Relaxed structures from a DFT study of Al at the coincidence interface of Cu(111) with O-terminated α-Al2O3(0001)

They can include metastable forms and reference structures, such as a clean host or a free molecule. Learned potentials proposed many of the starting structures, and made any amorphous part.

A periodic cell (Al33Cu89O60), relaxed in r2SCAN with the first 33 atoms held:
182
Lattice="8.8491 2.1896 0 -6.3208 6.5688 0 -5.0566 1.4597 24.2337" pbc="T T T"
Al -5.668 4.018 20.464
Al -1.266 5.081 20.464
Al -8.868 7.306 20.464
Al -4.425 8.388 20.479
Al -0.605 2.545 20.688
Al 3.775 3.622 20.688
Al -3.803 5.859 20.688
Al 0.632 6.928 20.709
O 2.323 3.228 21.606
O -3.418 7.313 21.606
O -5.859 8.053 21.606
O -2.062 2.115 21.668
O -4.718 2.909 21.668
O -0.275 4.017 21.669
O -2.702 4.812 21.668
O -5.242 5.409 21.669
O -1.436 9.169 21.669
O 1.787 5.976 21.751
O -7.97 6.215 21.751
O -0.77 6.404 21.751
Cu -3.16 3.279 22.769
Cu 0.541 5.309 23.058
Cu -6.769 5.469 23.058
Cu -0.724 7.817 23.058
Cu -5.756 3.238 23.263
Cu -1.898 5.547 23.263
Cu -8.148 7.62 23.263
Cu -0.692 3.242 23.363
Cu 1.855 3.245 23.362
Cu -4.363 5.435 23.363
Cu -5.639 7.639 23.362
Cu -10.747 7.728 23.363
Cu -3.169 7.71 23.362
Cu -3.146 3.253 0.863
Cu 0.643 1.108 1.048
Cu 1.951 3.232 1.039
Cu -4.403 5.424 1.049
Cu 3.145 1.036 1.052
Cu -0.637 3.255 1.059
Cu 4.453 3.268 1.054
Cu 6.939 3.268 1.062
Cu -1.878 5.407 1.056
Cu 0.664 5.434 1.132
Cu 3.204 5.461 1.059
Cu -0.631 7.621 1.131
Cu 1.909 7.649 1.129
Cu -0.604 0.331 3.128
Cu -1.878 2.51 3.096
Cu 0.672 2.512 3.107
Cu 3.204 2.485 3.104
Cu 5.723 2.499 3.138
Cu -3.137 4.664 3.085
Cu -0.602 4.682 3.142
Cu 1.951 4.675 3.133
Cu 4.475 4.683 3.091
Cu -4.406 6.873 3.102
Cu -1.878 6.856 3.132
Cu 3.194 6.869 3.13
Cu 0.665 6.874 3.164
Cu 1.952 1.74 5.16
Cu 4.481 1.74 5.177
Cu -0.579 1.756 5.162
Cu -4.377 3.91 5.163
Cu -1.855 3.928 5.176
Cu 0.687 3.929 5.193
Cu 3.219 3.916 5.182
Cu 5.743 3.928 5.186
Cu -5.64 6.111 5.162
Cu -3.121 6.109 5.164
Cu -0.588 6.119 5.19
Cu 1.945 6.108 5.187
Cu 0.698 8.316 5.183
Cu -1.798 0.993 7.232
Cu -3.099 3.165 7.243
Cu -0.572 3.175 7.245
Cu -4.358 5.327 7.207
Cu -1.834 5.37 7.231
Cu 3.201 5.35 7.239
Cu -5.608 7.528 7.191
Cu 1.976 7.537 7.235
Cu -3.072 7.574 7.215
Cu -0.533 7.579 7.213
Cu 1.968 3.151 7.258
Cu 4.482 3.175 7.266
Cu 0.679 5.362 7.25
Cu 0.682 2.289 9.248
Cu -4.227 6.765 9.192
Cu -1.731 6.892 9.232
Cu -1.84 2.405 9.308
Cu 5.79 2.497 9.265
Cu -5.608 4.588 9.319
Cu -3.039 4.615 9.287
Cu -0.583 4.59 9.323
Cu 1.862 4.56 9.301
Cu 4.429 4.66 9.287
Cu -6.806 6.726 9.292
Cu 0.723 6.809 9.31
Cu 3.22 2.442 9.507
Cu -2.733 6.161 11.221
Cu -1.067 1.21 11.348
Cu 5.411 3.915 11.31
Cu -4.262 4.187 11.348
Cu 0.498 5.393 11.336
Cu -5.096 6.998 11.337
Cu -0.478 7.809 11.262
Cu 0.959 3.044 11.426
Cu -1.764 3.744 11.352
Cu 2.996 4.345 11.361
Cu 2.043 7.424 11.388
O -5.207 5.441 12.745
O 0.393 1.569 12.783
O -2.053 2.197 12.798
O -4.696 2.878 12.802
O -0.289 3.996 12.765
O -2.754 4.877 12.79
O 1.658 5.958 12.791
O -3.44 7.274 12.844
O 0.926 8.364 12.789
O 2.385 3.285 12.87
O -0.815 6.586 12.866
O -1.488 9.202 12.865
Al -1.934 7.7 13.649
Al -5.714 4.026 13.744
Al -1.262 5.069 13.759
Al -8.811 7.364 13.779
Al -4.494 8.435 13.762
Al -0.642 2.582 13.984
Al 3.776 3.738 14.003
Al -3.88 5.81 13.97
Al 0.685 6.928 13.996
O -2.273 6.254 14.936
O -2.958 8.699 14.946
O -3.528 1.755 15.042
O 0.898 2.841 15.034
O -1.656 3.773 15.02
O -4.327 4.385 15.008
O 2.774 4.858 15.035
O -6.695 5.044 15.021
O 0.095 5.476 15.031
O -4.82 7.044 15.021
O -7.494 7.662 15.03
O -0.488 8.08 14.957
Al -3.176 3.313 15.905
Al 1.267 4.389 15.909
Al -6.337 6.57 15.911
Al -1.899 7.668 16.12
Al -5.699 4.022 16.36
Al -1.232 5.09 16.374
Al -8.851 7.354 16.381
Al -4.476 8.381 16.376
O -2.185 2.308 17.236
O -4.525 2.959 17.23
O 2.258 3.359 17.195
O -0.089 4.035 17.238
O -2.775 4.672 17.197
O -5.362 5.562 17.23
O 1.646 5.733 17.24
O -7.721 6.223 17.214
O -3.281 7.34 17.249
O -5.966 7.913 17.232
O -0.928 6.636 17.267
O -1.49 9.024 17.263
Al -0.635 2.558 18.135
Al 3.783 3.666 18.126
Al -3.809 5.835 18.124
Al 0.639 6.933 18.139
Al -3.163 3.285 18.58
Al 1.264 4.376 18.589
Al -6.326 6.574 18.59
Al -1.905 7.661 18.673
O -3.68 1.785 19.441
O 0.749 2.866 19.412
O -1.607 3.588 19.44
O -4.201 4.48 19.436
O 2.82 4.7 19.434
O -2.402 6.142 19.447
O -4.758 6.874 19.414
O -7.388 7.755 19.437
O -2.955 8.871 19.421
O -6.841 5.077 19.465
O 0.228 5.572 19.469
O -0.343 7.96 19.48

A periodic cell (Al33Cu90O60), relaxed in r2SCAN with the first 33 atoms held:
183
Lattice="8.8491 2.1896 0 -6.3208 6.5688 0 -5.0566 1.4597 24.2337" pbc="T T T"
Al -5.668 4.018 20.464
Al -1.266 5.081 20.464
Al -8.868 7.306 20.464
Al -4.425 8.388 20.479
Al -0.605 2.545 20.688
Al 3.775 3.622 20.688
Al -3.803 5.859 20.688
Al 0.632 6.928 20.709
O 2.323 3.228 21.606
O -3.418 7.313 21.606
O -5.859 8.053 21.606
O -2.062 2.115 21.668
O -4.718 2.909 21.668
O -0.275 4.017 21.669
O -2.702 4.812 21.668
O -5.242 5.409 21.669
O -1.436 9.169 21.669
O 1.787 5.976 21.751
O -7.97 6.215 21.751
O -0.77 6.404 21.751
Cu -3.16 3.279 22.769
Cu 0.541 5.309 23.058
Cu -6.769 5.469 23.058
Cu -0.724 7.817 23.058
Cu -5.756 3.238 23.263
Cu -1.898 5.547 23.263
Cu -8.148 7.62 23.263
Cu -0.692 3.242 23.363
Cu 1.855 3.245 23.362
Cu -4.363 5.435 23.363
Cu -5.639 7.639 23.362
Cu -10.747 7.728 23.363
Cu -3.169 7.71 23.362
Cu -3.16 3.28 0.853
Cu 0.629 1.136 1.034
Cu 3.123 1.064 1.034
Cu -0.652 3.283 1.043
Cu 1.938 3.26 1.035
Cu 4.438 3.296 1.042
Cu 6.921 3.296 1.048
Cu -4.417 5.45 1.043
Cu -1.894 5.434 1.048
Cu 3.191 5.489 1.048
Cu 0.65 5.462 1.121
Cu -0.647 7.647 1.121
Cu 1.894 7.677 1.121
Cu -0.635 0.386 3.109
Cu 3.175 2.536 3.081
Cu -1.906 2.568 3.07
Cu 0.64 2.567 3.082
Cu 5.694 2.553 3.113
Cu -3.168 4.719 3.071
Cu -0.634 4.739 3.114
Cu 1.924 4.732 3.109
Cu 4.449 4.74 3.07
Cu -4.44 6.926 3.082
Cu -1.913 6.911 3.109
Cu 0.635 6.929 3.144
Cu 3.165 6.925 3.114
Cu -0.621 1.835 5.136
Cu 1.902 1.818 5.125
Cu 4.437 1.817 5.143
Cu -4.421 3.996 5.144
Cu -1.899 4.016 5.143
Cu 0.636 4.015 5.143
Cu 3.179 3.997 5.136
Cu 5.707 4.012 5.143
Cu -5.687 6.192 5.143
Cu -3.171 6.193 5.137
Cu -0.636 6.203 5.158
Cu 1.902 6.188 5.158
Cu 0.647 8.393 5.157
Cu -1.856 1.083 7.195
Cu 0.658 1.066 7.175
Cu -3.15 3.278 7.191
Cu -0.639 3.284 7.192
Cu 1.881 3.276 7.173
Cu 4.45 3.291 7.191
Cu -4.412 5.449 7.194
Cu 3.151 5.444 7.195
Cu -1.897 5.495 7.196
Cu 0.62 5.475 7.197
Cu 1.909 7.635 7.197
Cu -3.138 7.68 7.174
Cu -0.604 7.671 7.197
Cu 0.578 2.445 9.211
Cu -1.922 2.482 9.242
Cu 5.728 2.565 9.234
Cu 3.122 2.659 9.211
Cu -5.677 4.707 9.235
Cu -3.075 4.737 9.244
Cu -0.649 4.748 9.235
Cu 1.78 4.717 9.249
Cu 4.397 4.804 9.242
Cu -4.288 6.918 9.215
Cu -6.859 6.829 9.252
Cu 0.643 6.927 9.294
Cu -1.838 7.045 9.251
Cu -1.59 3.759 11.211
Cu 5.321 3.866 11.21
Cu -4.355 4.399 11.212
Cu -1.04 1.281 11.302
Cu 2.905 4.628 11.301
Cu 0.376 5.468 11.339
Cu -2.492 6.115 11.301
Cu 2.03 7.433 11.34
Cu -0.501 7.882 11.339
Cu 0.939 3.099 11.422
Cu -5.053 6.923 11.42
Cu -2.84 8.575 11.421
O 0.406 1.555 12.794
O 4.854 2.673 12.816
O 2.411 3.241 12.794
O -0.323 3.955 12.816
O -5.165 5.399 12.816
O 1.678 5.913 12.772
O -0.771 6.53 12.771
O -3.451 7.23 12.795
O 0.988 8.342 12.771
O -2.065 2.171 12.889
O -4.669 2.883 12.889
O -2.75 4.782 12.889
Al -3.161 3.279 13.708
Al -5.773 4.03 13.775
Al -1.205 5.166 13.775
Al -8.826 7.21 13.775
Al -4.425 8.388 13.766
Al -0.562 2.522 14.006
Al 3.733 3.595 14.006
Al -3.806 5.908 14.005
Al 0.632 6.928 13.965
O -3.524 1.853 14.963
O 0.903 2.833 15.028
O -1.745 3.677 14.963
O -4.214 4.306 14.963
O 2.777 4.836 15.039
O -6.677 5.015 15.035
O 0.101 5.456 15.035
O -2.253 6.116 15.039
O -4.807 7.021 15.028
O -7.479 7.642 15.039
O -0.378 8.124 15.035
O -3.051 8.741 15.028
Al 1.253 4.366 15.918
Al -6.31 6.558 15.918
Al -1.898 7.671 15.918
Al -3.161 3.279 16.142
Al -5.736 3.988 16.385
Al -1.26 5.154 16.385
Al -8.808 7.263 16.385
Al -4.425 8.388 16.372
O 2.233 3.369 17.227
O -0.129 4.028 17.207
O -5.325 5.53 17.207
O -3.251 7.321 17.227
O -5.936 7.905 17.227
O -1.5 9.037 17.207
O -2.189 2.245 17.267
O -4.542 2.954 17.267
O -2.752 4.637 17.267
O 1.626 5.719 17.251
O -7.668 6.205 17.251
O -0.913 6.671 17.251
Al -0.617 2.544 18.13
Al 3.78 3.633 18.13
Al -3.796 5.849 18.13
Al 0.632 6.928 18.153
Al 1.267 4.373 18.596
Al -6.322 6.566 18.596
Al -1.899 7.656 18.596
Al -3.161 3.279 18.675
O 0.748 2.865 19.409
O 2.825 4.696 19.438
O -2.397 6.145 19.438
O -4.756 6.871 19.409
O -7.381 7.753 19.438
O -2.946 8.859 19.409
O -3.682 1.772 19.451
O -1.595 3.581 19.451
O -4.205 4.483 19.451
O -6.835 5.069 19.468
O 0.227 5.566 19.468
O -0.345 7.96 19.468

A periodic cell (Al33Cu89O60), relaxed in r2SCAN with the first 33 atoms held:
182
Lattice="8.8491 2.1896 0 -6.3208 6.5688 0 -5.0566 1.4597 24.2337" pbc="T T T"
Al -5.668 4.018 20.464
Al -1.266 5.081 20.464
Al -8.868 7.306 20.464
Al -4.425 8.388 20.479
Al -0.605 2.545 20.688
Al 3.775 3.622 20.688
Al -3.803 5.859 20.688
Al 0.632 6.928 20.709
O 2.323 3.228 21.606
O -3.418 7.313 21.606
O -5.859 8.053 21.606
O -2.062 2.115 21.668
O -4.718 2.909 21.668
O -0.275 4.017 21.669
O -2.702 4.812 21.668
O -5.242 5.409 21.669
O -1.436 9.169 21.669
O 1.787 5.976 21.751
O -7.97 6.215 21.751
O -0.77 6.404 21.751
Cu -3.16 3.279 22.769
Cu 0.541 5.309 23.058
Cu -6.769 5.469 23.058
Cu -0.724 7.817 23.058
Cu -5.756 3.238 23.263
Cu -1.898 5.547 23.263
Cu -8.148 7.62 23.263
Cu -0.692 3.242 23.363
Cu 1.855 3.245 23.362
Cu -4.363 5.435 23.363
Cu -5.639 7.639 23.362
Cu -10.747 7.728 23.363
Cu -3.169 7.71 23.362
Cu -3.173 3.283 0.866
Cu 3.114 1.066 1.049
Cu 0.615 1.134 1.052
Cu -0.664 3.288 1.056
Cu 1.925 3.266 1.053
Cu 4.427 3.297 1.059
Cu 6.911 3.298 1.062
Cu -1.907 5.439 1.066
Cu -4.431 5.451 1.059
Cu 0.637 5.465 1.139
Cu 3.177 5.489 1.066
Cu -0.657 7.65 1.138
Cu 1.881 7.677 1.138
Cu -0.659 0.389 3.14
Cu 3.154 2.542 3.109
Cu -1.93 2.576 3.096
Cu 0.616 2.574 3.107
Cu 5.675 2.558 3.147
Cu -3.194 4.726 3.103
Cu -0.659 4.747 3.149
Cu 1.899 4.737 3.145
Cu 4.425 4.744 3.102
Cu -4.461 6.928 3.109
Cu -1.932 6.917 3.144
Cu 3.138 6.926 3.148
Cu 0.611 6.933 3.186
Cu -0.659 1.849 5.171
Cu 1.871 1.827 5.151
Cu 4.412 1.828 5.186
Cu -4.459 4 5.195
Cu -1.94 4.032 5.191
Cu 0.598 4.027 5.189
Cu 3.15 4.006 5.183
Cu 5.677 4.024 5.191
Cu -5.72 6.192 5.181
Cu -3.202 6.199 5.184
Cu -0.669 6.212 5.224
Cu 1.866 6.187 5.221
Cu 0.619 8.402 5.214
Cu 0.61 1.072 7.189
Cu -0.698 3.32 7.241
Cu 1.838 3.292 7.208
Cu -3.174 7.696 7.21
Cu -1.895 1.103 7.264
Cu -3.195 3.295 7.264
Cu 4.415 3.301 7.253
Cu 3.106 5.449 7.285
Cu -4.456 5.456 7.252
Cu -1.934 5.511 7.291
Cu 0.567 5.48 7.297
Cu 1.873 7.627 7.268
Cu -0.636 7.69 7.275
Cu 0.496 2.468 9.184
Cu -4.351 6.967 9.23
Cu -1.95 2.518 9.322
Cu 5.677 2.607 9.332
Cu 3.051 2.681 9.254
Cu -3.143 4.773 9.331
Cu 4.378 4.795 9.321
Cu -6.904 6.824 9.294
Cu -1.89 7.086 9.326
Cu -5.684 4.707 9.354
Cu 1.707 4.717 9.366
Cu 0.597 6.919 9.414
Cu -0.717 4.772 9.461
Cu 2.979 4.505 11.35
Cu -0.964 1.308 11.36
Cu 1.12 2.917 11.353
Cu -1.851 3.681 11.418
Cu 5.396 3.987 11.383
Cu -4.292 4.259 11.396
Cu -6.821 5.32 11.406
Cu -2.506 6.096 11.379
Cu -0.466 7.962 11.424
Cu -2.798 8.534 11.433
Cu -4.993 6.861 11.469
Al 0.378 5.333 11.819
O 1.717 5.913 12.748
O -0.699 6.428 12.746
O 0.437 1.579 12.796
O -2.001 2.157 12.827
O 2.432 3.222 12.812
O -0.274 3.992 12.759
O 4.172 5.039 12.827
O -5.199 5.4 12.82
O -3.449 7.215 12.811
O 0.969 8.314 12.844
O -1.446 9.188 12.808
O -2.749 4.807 12.855
Al -5.681 3.985 13.809
Al -8.829 7.296 13.811
Al -4.409 8.379 13.817
Al -1.299 5.102 13.858
Al -0.614 2.54 14.039
Al 3.816 3.63 14.042
Al -3.808 5.819 14.046
Al 0.639 6.956 14.092
O -3.513 1.733 15.035
O 0.907 2.838 15.023
O -1.628 3.724 15.038
O -4.31 4.354 15.042
O 2.779 4.819 15.024
O -6.677 5.011 15.037
O 0.12 5.459 15.024
O -2.26 6.121 15.044
O -4.805 7.014 15.032
O -7.461 7.642 15.036
O -0.384 8.11 15.047
O -3.039 8.737 15.033
Al -3.154 3.272 15.922
Al 1.27 4.37 15.925
Al -6.314 6.557 15.928
Al -1.897 7.66 15.936
Al -5.683 4.001 16.385
Al -1.262 5.104 16.405
Al -8.843 7.291 16.388
Al -4.422 8.385 16.385
O -2.179 2.267 17.243
O -4.52 2.933 17.243
O 2.244 3.364 17.234
O -0.095 4.036 17.245
O -2.772 4.627 17.244
O -5.346 5.545 17.245
O 1.654 5.725 17.25
O -3.255 7.314 17.239
O -5.934 7.911 17.236
O -1.5 9.005 17.25
O -7.683 6.218 17.253
O -0.913 6.644 17.258
Al -0.627 2.546 18.126
Al 3.793 3.639 18.126
Al -3.793 5.833 18.127
Al 0.637 6.927 18.14
Al -3.159 3.276 18.585
Al 1.27 4.37 18.594
Al -6.319 6.566 18.594
Al -1.898 7.656 18.598
O 0.75 2.865 19.427
O -4.756 6.87 19.427
O -2.945 8.858 19.428
O -3.676 1.782 19.457
O -1.605 3.579 19.455
O -4.197 4.473 19.455
O 2.823 4.696 19.452
O -6.836 5.073 19.484
O 0.234 5.564 19.483
O -2.395 6.147 19.453
O -7.378 7.75 19.453
O -0.347 7.955 19.485

A periodic cell (Al33Cu89O60), relaxed in r2SCAN with the first 33 atoms held:
182
Lattice="8.8491 2.1896 0 -6.3208 6.5688 0 -5.0566 1.4597 24.2337" pbc="T T T"
Al -5.668 4.018 20.464
Al -1.266 5.081 20.464
Al -8.868 7.306 20.464
Al -4.425 8.388 20.479
Al -0.605 2.545 20.688
Al 3.775 3.622 20.688
Al -3.803 5.859 20.688
Al 0.632 6.928 20.709
O 2.323 3.228 21.606
O -3.418 7.313 21.606
O -5.859 8.053 21.606
O -2.062 2.115 21.668
O -4.718 2.909 21.668
O -0.275 4.017 21.669
O -2.702 4.812 21.668
O -5.242 5.409 21.669
O -1.436 9.169 21.669
O 1.787 5.976 21.751
O -7.97 6.215 21.751
O -0.77 6.404 21.751
Cu -3.16 3.279 22.769
Cu 0.541 5.309 23.058
Cu -6.769 5.469 23.058
Cu -0.724 7.817 23.058
Cu -5.756 3.238 23.263
Cu -1.898 5.547 23.263
Cu -8.148 7.62 23.263
Cu -0.692 3.242 23.363
Cu 1.855 3.245 23.362
Cu -4.363 5.435 23.363
Cu -5.639 7.639 23.362
Cu -10.747 7.728 23.363
Cu -3.169 7.71 23.362
Cu -3.136 3.273 0.864
Cu 0.652 1.126 1.048
Cu 1.959 3.253 1.044
Cu 3.152 1.053 1.057
Cu -0.629 3.277 1.06
Cu 4.463 3.287 1.054
Cu 6.947 3.287 1.067
Cu -4.397 5.442 1.057
Cu -1.873 5.428 1.066
Cu 0.671 5.455 1.136
Cu 3.212 5.48 1.06
Cu -0.622 7.64 1.138
Cu 1.916 7.667 1.137
Cu -0.587 0.367 3.138
Cu 3.224 2.523 3.104
Cu 5.744 2.538 3.146
Cu -1.856 2.553 3.102
Cu 0.688 2.552 3.106
Cu -3.124 4.704 3.102
Cu -0.589 4.726 3.149
Cu 1.968 4.717 3.136
Cu 4.498 4.727 3.091
Cu -4.392 6.907 3.111
Cu -1.863 6.895 3.146
Cu 3.209 6.903 3.144
Cu 0.681 6.911 3.183
Cu -0.55 1.809 5.172
Cu 1.976 1.798 5.152
Cu 4.51 1.799 5.183
Cu -4.35 3.967 5.197
Cu -1.83 3.997 5.192
Cu 0.706 3.997 5.186
Cu 3.256 3.982 5.168
Cu 5.786 3.996 5.184
Cu -5.616 6.157 5.178
Cu -3.099 6.166 5.184
Cu -0.566 6.181 5.221
Cu 1.97 6.159 5.215
Cu 0.719 8.371 5.208
Cu 0.757 1.017 7.191
Cu -0.537 3.243 7.233
Cu 1.994 3.267 7.2
Cu 4.562 3.277 7.231
Cu -3.042 7.646 7.212
Cu -1.762 1.056 7.268
Cu -3.045 3.249 7.272
Cu -4.321 5.41 7.255
Cu 0.714 5.439 7.293
Cu 3.238 5.419 7.282
Cu -1.802 5.46 7.28
Cu 1.999 7.602 7.264
Cu -0.514 7.656 7.268
Cu 0.798 2.389 9.177
Cu 3.284 2.624 9.206
Cu -1.757 2.458 9.34
Cu -0.56 4.615 9.316
Cu -5.574 4.693 9.338
Cu -3 4.697 9.335
Cu 4.49 4.78 9.329
Cu -6.736 6.826 9.315
Cu -4.156 6.877 9.27
Cu -1.714 7 9.323
Cu 5.83 2.591 9.36
Cu 0.736 6.909 9.36
Cu 1.909 4.682 9.457
Cu -1.149 1.14 11.401
Cu 0.57 3.081 11.357
Cu -1.883 3.678 11.42
Cu 5.289 3.972 11.409
Cu -4.269 4.359 11.384
Cu 0.167 5.515 11.369
Cu -2.505 6.137 11.376
Cu -5.066 6.991 11.427
Cu 2.053 7.461 11.397
Cu -0.51 7.905 11.429
Cu -2.846 8.544 11.435
Al 2.534 4.665 11.859
O 4.023 5.044 12.748
O 0.369 1.587 12.785
O -2.084 2.157 12.835
O 2.378 3.208 12.764
O -0.328 3.985 12.824
O -2.792 4.816 12.838
O -5.229 5.423 12.815
O 1.685 5.901 12.787
O -0.788 6.52 12.824
O -3.512 7.244 12.798
O 0.943 8.326 12.818
O 4.809 2.65 12.853
Al -1.3 5.116 13.82
Al -8.864 7.287 13.822
Al -4.476 8.39 13.804
Al -5.692 4.056 13.864
Al -0.669 2.562 14.041
Al -3.817 5.85 14.034
Al 3.801 3.617 14.099
Al 0.593 6.934 14.053
O 0.879 2.844 15.021
O -1.665 3.742 15.044
O -4.327 4.37 15.043
O 2.763 4.828 15.022
O -6.717 5.022 15.044
O 0.097 5.465 15.038
O -2.285 6.127 15.039
O -4.837 7.021 15.026
O -7.491 7.652 15.037
O -3.078 8.735 15.032
O -3.539 1.75 15.05
O -0.401 8.117 15.051
Al -3.171 3.288 15.935
Al 1.243 4.375 15.925
Al -6.342 6.567 15.928
Al -1.915 7.659 15.932
Al -5.704 4.01 16.408
Al -1.278 5.109 16.388
Al -8.86 7.295 16.394
Al -4.443 8.389 16.382
O -2.195 2.272 17.25
O -4.536 2.94 17.247
O 2.23 3.37 17.231
O -0.112 4.042 17.246
O -2.786 4.633 17.248
O -5.36 5.553 17.247
O -3.272 7.319 17.237
O -5.951 7.915 17.236
O -1.518 9.01 17.247
O 1.638 5.728 17.255
O -7.699 6.223 17.258
O -0.93 6.648 17.257
Al -0.639 2.552 18.127
Al 3.78 3.642 18.128
Al -3.803 5.839 18.127
Al 0.621 6.93 18.141
Al -3.166 3.28 18.59
Al 1.26 4.372 18.594
Al -6.328 6.569 18.596
Al -1.907 7.657 18.596
O 0.745 2.865 19.426
O -4.762 6.872 19.428
O -2.951 8.86 19.427
O -3.682 1.782 19.457
O -1.61 3.58 19.457
O -4.203 4.476 19.456
O 2.816 4.696 19.452
O -6.841 5.074 19.484
O 0.228 5.566 19.484
O -2.4 6.149 19.453
O -7.383 7.752 19.454
O -0.353 7.956 19.484

A periodic cell (Al33Cu89O60), relaxed in r2SCAN with the first 33 atoms held:
182
Lattice="8.8491 2.1896 0 -6.3208 6.5688 0 -5.0566 1.4597 24.2337" pbc="T T T"
Al -5.668 4.018 20.464
Al -1.266 5.081 20.464
Al -8.868 7.306 20.464
Al -4.425 8.388 20.479
Al -0.605 2.545 20.688
Al 3.775 3.622 20.688
Al -3.803 5.859 20.688
Al 0.632 6.928 20.709
O 2.323 3.228 21.606
O -3.418 7.313 21.606
O -5.859 8.053 21.606
O -2.062 2.115 21.668
O -4.718 2.909 21.668
O -0.275 4.017 21.669
O -2.702 4.812 21.668
O -5.242 5.409 21.669
O -1.436 9.169 21.669
O 1.787 5.976 21.751
O -7.97 6.215 21.751
O -0.77 6.404 21.751
Cu -3.16 3.279 22.769
Cu 0.541 5.309 23.058
Cu -6.769 5.469 23.058
Cu -0.724 7.817 23.058
Cu -5.756 3.238 23.263
Cu -1.898 5.547 23.263
Cu -8.148 7.62 23.263
Cu -0.692 3.242 23.363
Cu 1.855 3.245 23.362
Cu -4.363 5.435 23.363
Cu -5.639 7.639 23.362
Cu -10.747 7.728 23.363
Cu -3.169 7.71 23.362
Cu -3.145 3.289 0.868
Cu 0.644 1.143 1.044
Cu 1.951 3.272 1.049
Cu 3.142 1.073 1.054
Cu -0.638 3.293 1.058
Cu 4.455 3.304 1.056
Cu 6.939 3.304 1.065
Cu -1.881 5.447 1.067
Cu -4.403 5.459 1.059
Cu 0.664 5.472 1.137
Cu 3.205 5.497 1.061
Cu -0.63 7.657 1.139
Cu 1.909 7.684 1.137
Cu -0.604 0.401 3.139
Cu -1.876 2.586 3.102
Cu 0.668 2.584 3.104
Cu 3.208 2.557 3.107
Cu 5.727 2.572 3.147
Cu -3.14 4.739 3.105
Cu 1.955 4.75 3.137
Cu -0.608 4.76 3.144
Cu 4.481 4.759 3.099
Cu -4.41 6.943 3.107
Cu -1.882 6.932 3.144
Cu 3.197 6.939 3.146
Cu 0.667 6.946 3.18
Cu 1.947 1.845 5.15
Cu -0.579 1.86 5.176
Cu 4.486 1.85 5.19
Cu -4.374 4.019 5.203
Cu -1.859 4.045 5.193
Cu 0.677 4.044 5.173
Cu 3.232 4.025 5.181
Cu 5.757 4.042 5.197
Cu -5.641 6.213 5.183
Cu -3.13 6.219 5.18
Cu -0.594 6.234 5.205
Cu 1.955 6.207 5.207
Cu 0.696 8.418 5.21
Cu 0.716 1.097 7.207
Cu -0.578 3.322 7.236
Cu 1.941 3.312 7.195
Cu 0.67 5.514 7.242
Cu -3.082 7.717 7.212
Cu -1.795 1.115 7.273
Cu -3.093 3.31 7.283
Cu 4.534 3.332 7.269
Cu -4.361 5.478 7.262
Cu -1.847 5.537 7.259
Cu 3.23 5.462 7.291
Cu -0.543 7.723 7.269
Cu 1.976 7.651 7.259
Cu 0.681 2.478 9.243
Cu 3.206 2.723 9.225
Cu -1.803 2.543 9.309
Cu -5.6 4.712 9.345
Cu -3.025 4.788 9.318
Cu -0.605 4.775 9.297
Cu 1.823 4.75 9.273
Cu -6.764 6.854 9.294
Cu -4.212 6.969 9.265
Cu -1.774 7.124 9.311
Cu 5.815 2.672 9.421
Cu 0.696 6.977 9.36
Cu 4.519 4.811 9.471
Cu -1.017 1.267 11.34
Cu -1.661 3.831 11.325
Cu -4.239 4.484 11.357
Cu 2.801 4.772 11.38
Cu -6.798 5.278 11.421
Cu 0.361 5.5 11.395
Cu -2.417 6.195 11.391
Cu -0.506 7.884 11.419
Cu -2.946 8.574 11.428
Cu 0.916 3.128 11.485
Cu -5.038 6.964 11.454
Al -3.545 2.008 11.84
O 4.883 2.719 12.739
O 0.388 1.584 12.81
O -2.075 2.146 12.788
O -4.688 2.874 12.842
O 2.439 3.223 12.818
O -0.312 3.967 12.827
O -2.765 4.812 12.8
O -5.205 5.431 12.829
O 1.705 5.922 12.795
O -0.772 6.509 12.806
O -3.475 7.242 12.818
O 0.952 8.336 12.809
Al -5.702 4.024 13.827
Al -1.282 5.109 13.81
Al -4.445 8.388 13.818
Al -8.825 7.244 13.854
Al -0.636 2.569 14.049
Al -3.809 5.834 14.043
Al 0.626 6.907 14.028
Al 3.756 3.626 14.101
O -3.532 1.728 15.028
O 0.895 2.838 15.039
O -1.664 3.729 15.03
O -4.322 4.361 15.038
O 2.766 4.831 15.041
O -6.703 5.021 15.043
O 0.101 5.455 15.038
O -2.273 6.115 15.033
O -4.819 7.018 15.037
O -7.477 7.654 15.035
O -0.391 8.098 15.038
O -3.051 8.728 15.041
Al -3.172 3.276 15.925
Al 1.249 4.376 15.932
Al -6.328 6.559 15.927
Al -1.903 7.645 15.934
Al -5.699 4.008 16.393
Al -1.273 5.101 16.383
Al -8.856 7.289 16.403
Al -4.434 8.384 16.391
O -2.19 2.267 17.243
O -4.53 2.934 17.242
O 2.235 3.365 17.238
O -0.109 4.037 17.246
O -2.781 4.626 17.243
O -5.355 5.548 17.249
O -3.263 7.313 17.24
O -5.946 7.91 17.239
O -1.512 9.004 17.248
O 1.644 5.725 17.258
O -7.693 6.219 17.255
O -0.924 6.641 17.255
Al -0.635 2.548 18.127
Al 3.785 3.64 18.128
Al -3.798 5.833 18.127
Al 0.626 6.926 18.14
Al -3.164 3.278 18.586
Al 1.264 4.37 18.596
Al -6.324 6.566 18.596
Al -1.905 7.653 18.598
O 0.746 2.864 19.427
O -4.759 6.87 19.428
O -2.948 8.858 19.428
O -3.68 1.781 19.454
O -1.609 3.578 19.456
O -4.2 4.473 19.455
O 2.819 4.695 19.453
O -6.84 5.073 19.484
O 0.23 5.565 19.485
O -2.398 6.145 19.453
O -7.382 7.75 19.453
O -0.351 7.954 19.484
